Simulation summary

AlInSc2N4 (space group P4mm) by SCAN (remark: doubtful: it includes the strain energy of another functional's geometry) => formation energy from the elements -1.3 eV/atom
KGeP (space group R3m) by PET-OMAD-S (machine-learned potential) => formation energy from the elements -0.3 eV/atom
RuTa2Ti (space group Immm) by PET-MAD-S 1.6 (machine-learned potential) => formation energy from the elements -0.3 eV/atom
FeAl2Si (space group P63/mmc) by DFT (LDA) (remark: doubtful: it includes the strain energy of another functional's geometry) => formation energy from the elements -0.4 eV/atom
Hg3Cd2MgTe6 (space group P3m1) by DFT (PBEsol) => formation energy from the elements -0.3 eV/atom
CuRh2Ta (space group Fm-3m) by DFT (LDA) => formation energy from the elements -0.5 eV/atom
Sc2GeSe4 (space group C2/m) by DFT (PBEsol) => formation energy from the elements -1.3 eV/atom
MgBaO2 (space group P4/nmm) by DFT (r2SCAN) => formation energy from the elements -2.9 eV/atom
Sc3GaN4 (space group C2/m) by DFT (PBEsol) => formation energy from the elements -1.5 eV/atom
Co3AlGe2 (space group P6/mmm) by DFT (LDA) => formation energy from the elements -0.4 eV/atom
BiTlS2 (space group R3m) by vdW-DF2 => formation energy from the elements -0.6 eV/atom
SnPt5Sb (space group P4/mmm) by DFT (r2SCAN) => formation energy from the elements -0.3 eV/atom
BaRaPd2O6 (space group P3m1) by hybrid DFT (HSE06) => formation energy from the elements -1.4 eV/atom
Mo2Ta (space group Cmme) by PET-OMat-S (machine-learned potential) => formation energy from the elements 0.0 eV/atom
KCsSb2O4 (space group C2) by WC (remark: doubtful: it includes the strain energy of another functional's geometry) => formation energy from the elements -1.5 eV/atom
GaB2P3 (space group Imm2) by DFT (PBEsol) => formation energy from the elements -0.3 eV/atom